DFT results

Formula; Symmetry; Case; Method; Result; lab value
YVCo₃; #59; without spin polarization; r2SCAN; cell volume per atom 14.4 Å³/atom; -
PdTl; P213; (201) surface; r2SCAN; work function 4.03 eV; -
InAlO; #6; -; r2SCAN; cell volume per atom 15.9 Å³/atom; -
MnFe₅; #191; -; r2SCAN; "shear modulus 40 GPa; E-modulus 109 GPa"; -
GeS2; P3121; (10-13) surface; r2SCAN; surface energy σ 0.35 J m⁻²; -
Y₂Sc₃Ni₃; #14; -; r2SCAN; total magnetic moment per atom 0.00 μ_B/atom; -
InAlSe₂S; #9; -; r²SCAN+rVV10; E_f -0.87 eV per atom; -
MgCoC; Cmmm; -; r2SCAN; "volumetric mass density 4.33 g/cm^3; E_compound − E_competing phases 323 meV per atom; cohesive energy per atom 4.36 eV per atom; density of states at the Fermi level 0.30 per eV per atom"; -
Cu3VO6; C2/m; -; r2SCAN; "largest atom-resolved magnetic moment 0.93 Bohr magnetons; saturation magnetisation μ_0M_s 0.44 T; magnetic energy difference ΔE = E_other − EFM (lowest-energy other order) 1 meV per magnetic atom"; -
YCoTiI7; P-1; -; r²SCAN+U+rVV10; volumetric mass density 4.96 g/cm^3; -
CuScO3; R3c; -; r²SCAN+U; "largest atom-resolved magnetic moment 0.89 Bohr magnetons; saturation magnetisation μ_0M_s 0.00 T; magnetic energy difference ΔE = E_other − EFM (lowest-energy other order) -146.3 meV per magnetic atom"; -
GeV₂O₇; #205; -; r²SCAN+rVV10; total magnetic moment per atom 0.00 μ_B/atom; -
Ti₄FeNi₃Pb₃Bi; #160; -; r2SCAN; "volumetric mass density 9.47 g/cm^3; E_compound − E_competing phases 57 meV per atom; cohesive energy per atom 4.23 eV per atom; density of states at the Fermi level 0.16 per eV per atom"; -
BaSbTe₃(010) surface; #19; -; r2SCAN; IP 4.90 eV; -
YFeScCrN₄; #11; -; r2SCAN; calculated Eg (direct) 0.50 eV; -
TaRu₃(111) surface; #221; -; r2SCAN; surface energy σ 2.50 J m⁻²; -
SrRu₂O₄; #139; -; r2SCAN; E_f -1.59 eV per atom; -
CuGe2O5; Pmma; -; r²SCAN+rVV10; E_f -1.52 eV per atom; -
ZrNbO₄; #2; -; r2SCAN; "largest atom-resolved magnetic moment 0.48 Bohr magnetons; saturation magnetisation μ_0M_s 0.17 T; absolute DOS spin polarization at EF 100 %; magnetic energy difference ΔE = E_other − EFM (lowest-energy other order) 4 meV per magnetic atom"; -
Al2Se5; C2; -; the learned potential PET-MAD, at its own relaxed structure and not DFT's; "volume V after geometry optimisation with a machine-learned force field 23.58 Å³/atom; MLFF-predicted E_form after MLFF relaxation -0.629 eV per atom; formation energy with respect to competing phases, with relaxations and energies from the same ML interatomic potential 95 meV per atom"; -
Sr₂HfZn; #51; -; r2SCAN; cell volume per atom 37.0 Å³/atom; -
Ta₂NbCo₉(02-21) surface; #166; -; r2SCAN; surface energy σ 2.62 J m⁻²; -
ordered GeSe₀.₅S₀.₅; #62; -; rev-vdW-DF2; total magnetic moment per atom 0.00 μ_B/atom; -
CoInGaO₄; #160; -; r²SCAN+U; bulk modulus 179 GPa; -
Li₄Fe₄CoAs₅; #85; -; r2SCAN; E_f -0.41 eV per atom; -
elemental antimony(112) surface; #74; -; r²SCAN+D4; work function 4.50 eV; Sb (rhombohedral, R-3m): work function 4.6 eV
V₃MnCo₄; #229; -; r²SCAN+rVV10; E_f -0.15 eV per atom; -
MnCoAl2; I4/mmm; -; r2SCAN; cell volume per atom 12.5 Å³/atom; -
dicalcium silicide; #189; -; r²SCAN+rVV10; "volumetric mass density 2.18 g/cm^3; E_compound − E_competing phases 41 meV per atom; cohesive energy per atom 3.60 eV per atom"; Ca2Si (Pnma): density 2.12 g/cm³ (X-ray density)
Cu₃Si₃B₂; #2; without spin polarization; r2SCAN; "volumetric mass density 5.01 g/cm^3; cohesive energy per atom 4.66 eV per atom; density of states at the Fermi level 0.19 per eV per atom"; -
WCu₃As₄; #8; -; r²SCAN+rVV10; "volumetric mass density 8.46 g/cm^3; E_compound − E_competing phases 44 meV per atom; cohesive energy per atom 4.12 eV per atom; density of states at the Fermi level 0.28 per eV per atom"; -
NbP₂Se₆; #1; -; r²SCAN+rVV10; E_f -0.35 eV per atom; -